- amorphous Al₂O₃ film surface with an areal OH density of 7.2/nm², isopropoxodimethylaluminium adsorbed on a full inhibitor layer of bis(dimethylamino)dimethylsilane (bound by SiMe2(NMe2)2 + H* → SiC4H12N* + C2H7N; 1.8 per nm²), less one molecule per cell,, surface cell area 1.11 nm², p = 10 Pa: transition-state theory on rev-vdW-DF2//r2SCAN+rVV10 (remark: not checked against measurements; one patch of a glass that a learned potential made; the slab has a lower form; with estimated vibrations) common logarithm of the fraction of sites occupied by the intact molecule at equilibrium at 250 °C, disregarding reactions 0.0
- amorphous SiO2 with 4.1 OH per nm², carrying the product of O-H* + RuCp2 → O-Ru(C5H5)* + CpH, H2 adsorbed, surface cell area 1.45 nm², p = 10 Pa: transition-state theory on ωB97M-V//r2SCAN+rVV10 (remark: not checked against measurements; one patch of a glass that a learned potential made; the precursor's own reaction is doubtful; the slab has a lower form) common logarithm of the fraction of sites occupied by the intact molecule at equilibrium at 250 °C, disregarding reactions -7.1
- bare Cu(111), HfCl4 adsorbed on a full inhibitor layer of pyrrole (bound by pyrrole → C4H4N* + ½ H2; 4.0 per nm²), less one molecule per cell,, 1.48 nm² cell, gas at 10 Pa: transition-state theory on optB88-vdW//r2SCAN+rVV10 (remark: not checked against measurements; the inhibitors move aside, over an unknown barrier; with estimated vibrations) common logarithm of the fraction of sites occupied by the intact molecule at equilibrium at 250 °C, disregarding reactions 0.0
- amorphous Ta₂O₅ film surface with an areal OH density of 4.7/nm², MoO2Cl2 adsorbed on a full inhibitor layer of (dimethylamino)trimethylsilane (bound by SiMe3(NMe2) + H* → SiC3H9* + C2H7N; 3.9 per nm²), surface cell area 1.27 nm², p = 10 Pa: transition-state theory on rev-vdW-DF2//r2SCAN+rVV10 (remark: not checked against measurements; one patch of a glass that a learned potential made; the slab has a lower form; with estimated vibrations) common logarithm of the fraction of sites occupied by the intact molecule at equilibrium at 400 °C, disregarding reactions -10.7
- Si(100)-(2×1):H with one H per dimer atom, HfCl4 adsorbed on a full inhibitor layer of butylphosphonic acid (bound by BuPO3H2 + H* → PC4H10O3* + H2; 5.1 per nm²), surface cell area 1.18 nm², p = 10 Pa: transition-state theory on HSE06-D3(BJ)//r2SCAN+rVV10 (remark: not checked against measurements; with estimated vibrations) common logarithm of the fraction of sites occupied by the intact molecule at equilibrium at 250 °C, disregarding reactions -7.8
- amorphous Si₃N₄ surface with 4.3 NH₂ nm⁻² and 4.3 NH nm⁻², (cyclopentadienyl)tris(dimethylamido)hafnium adsorbed on a full inhibitor layer of butanoic acid (bound by nPrCOOH + NH2* → C4H7O2* + NH3; 4.3 per nm²), surface cell area 1.16 nm², p = 10 Pa: transition-state theory on HSE06-D3(BJ)//r2SCAN+rVV10 (remark: not checked against measurements; one patch of a glass that a learned potential made; the slab has a lower form; with estimated vibrations) common logarithm of the fraction of sites occupied by the intact molecule at equilibrium at 250 °C, disregarding reactions -7.9
- clean tungsten (110) surface, MoCl5 adsorbed on a full inhibitor layer of bis(dimethylamino)dimethylsilane (bound by SiMe2(NMe2)2 → SiC4H12N* + C2H6N*; 1.3 per nm²), surface cell area 1.48 nm², p = 10 Pa: transition-state theory on r2SCAN+rVV10 (remark: not checked against measurements; the adsorbed precursor is ionized, so this holds only at about one per cell; with estimated vibrations) common logarithm of the fraction of sites occupied by the intact molecule at equilibrium at 400 °C, disregarding reactions 0.0
- bare TiN(100), 1,2-ethanedithiol adsorbed, 1.16 nm² cell, gas at 10 Pa: transition-state theory on r2SCAN+rVV10 (remark: not checked against measurements; its electronic state is in doubt) common logarithm of the fraction of sites occupied by the intact molecule at equilibrium at 250 °C, disregarding reactions -2.2
- clean molybdenum (110) surface, tricarbonyl(trimethylenemethane)ruthenium adsorbed on a full inhibitor layer of acetic acid (bound by AcOH → C2H3O* + O* + ½ H2; 3.9 per nm²), less one molecule per cell,, surface cell area 1.54 nm², p = 10 Pa: transition-state theory on rev-vdW-DF2//r2SCAN+rVV10 (remark: not checked against measurements; it binds more strongly between the inhibitors; rates may be too high at low temperature; with estimated vibrations) common logarithm of the fraction of sites occupied by the intact molecule at equilibrium at 250 °C, disregarding reactions -9.7
- amorphous HfO₂ film surface with an areal OH density of 6.7/nm², 1,3-dimethylimidazol-2-ylidene adsorbed, surface cell area 1.19 nm², p = 10 Pa: transition-state theory on optB88-vdW//r2SCAN+rVV10 (remark: not checked against measurements; one patch of a glass that a learned potential made) common logarithm of the fraction of sites occupied by the intact molecule at equilibrium at 250 °C, disregarding reactions 0.0
- amorphous WO₃, OH coverage 4.1 nm⁻² (native WOx model), tricarbonyl(trimethylenemethane)ruthenium adsorbed on a full inhibitor layer of trimethoxy(propyl)silane (bound by Si(nPr)(OMe)3 + H* → SiC5H13O2* + CH4O; 2.0 per nm²), less one molecule per cell,, surface cell area 1.46 nm², p = 10 Pa: transition-state theory on optB88-vdW//r2SCAN+rVV10 (remark: not checked against measurements; one patch of a glass that a learned potential made; with estimated vibrations) common logarithm of the fraction of sites occupied by the intact molecule at equilibrium at 250 °C, disregarding reactions -4.3
- clean ruthenium (0001) surface, dichlorobis(cyclopentadienyl)hafnium adsorbed on a full inhibitor layer of acetic acid (bound by AcOH → C2H3O2* + ½ H2; 7.6 per nm²), less one molecule per cell,, surface cell area 1.57 nm², p = 10 Pa: transition-state theory on optB88-vdW//r2SCAN+rVV10 (remark: not checked against measurements; with estimated vibrations) common logarithm of the fraction of sites occupied by the intact molecule at equilibrium at 250 °C, disregarding reactions -8.5
- amorphous MoO3 with 4.1 OH per nm² (a model of molybdenum's native oxide), tricarbonyl(trimethylenemethane)ruthenium adsorbed on a full inhibitor layer of acetic acid (bound by AcOH + OH* → C2H3O2* + H2O; 4.1 per nm²), less one molecule per cell,, 1.46 nm² cell, gas at 10 Pa: transition-state theory on HSE06-D3(BJ)//r2SCAN+rVV10 (remark: not checked against measurements; a structure isn't fully relaxed; one patch of a glass that a learned potential made; the reference layer relaxed to a lower form; with estimated vibrations) common logarithm of the fraction of sites occupied by the intact molecule at equilibrium at 250 °C, disregarding reactions -8.9
- amorphous InGaZnO₄ film surface with an areal OH density of 6.9/nm², tetrakis(dimethylamido)hafnium adsorbed on a full inhibitor layer of aniline (bound by aniline + OH* → C6H6N* + H2O; 4.3 per nm²), less one molecule per cell,, surface cell area 1.16 nm², p = 10 Pa: transition-state theory on rev-vdW-DF2//r2SCAN+rVV10 (remark: not checked against measurements; one patch of a glass that a learned potential made; the slab has a lower form; with estimated vibrations) common logarithm of the fraction of sites occupied by the intact molecule at equilibrium at 250 °C, disregarding reactions -8.3
- amorphous TiO₂ film surface with an areal OH density of 4.1/nm², MoCl5 adsorbed on a full inhibitor layer of trimethoxy(propyl)silane (bound by Si(nPr)(OMe)3 + H* → SiC5H13O2* + CH4O; 2.0 per nm²), less one molecule per cell,, surface cell area 1.46 nm², p = 10 Pa: transition-state theory on r2SCAN+rVV10 (remark: not checked against measurements; one patch of a glass that a learned potential made; with estimated vibrations) common logarithm of the fraction of sites occupied by the intact molecule at equilibrium at 400 °C, disregarding reactions -2.9
- hydroxylated m-ZrO₂(1̄11), bridging OH coverage 4.5 nm⁻², HfCl4 adsorbed, surface cell area 1.33 nm², p = 10 Pa: transition-state theory on rev-vdW-DF2//r2SCAN+rVV10 (remark: not checked against measurements; includes a rearrangement of the surface) common logarithm of the fraction of sites occupied by the intact molecule at equilibrium at 250 °C, disregarding reactions 0.0